Computed values

crystal & symmetry & functional & remark & top optical phonon [cm⁻¹] \\
\hline
SrPdS$_2$O & Cmcm & PET-OMat-S (machine-learned potential) & without LO-TO splitting & 489 \\
C5H8F4N2O & C2/c & r2SCAN+D3(BJ) & without LO-TO splitting & 3116 \\
AuCu$_7$ & Fm$\bar{3}$m & GGA-PBEsol & without LO-TO splitting & 261 \\
montroydite (HgO) & Pnma & rev-vdW-DF2 & without LO-TO splitting & 550 \\
AgHF$_2$ (silver hydrogen fluoride) & P6$_3$/mmc & Hartree-Fock & without LO-TO splitting & 1648 \\
FePd (iron palladium) & R$\bar{3}$m & MEAM (force field) & without LO-TO splitting & 172 \\
In$_5$GaAs$_2$Sb$_4$ & Cm & PET-OMat-S (machine-learned potential) & without LO-TO splitting & 212 \\
RuIrNi$_2$Cu$_8$ & I4/mmm & GGA-PBEsol & without LO-TO splitting & 276 \\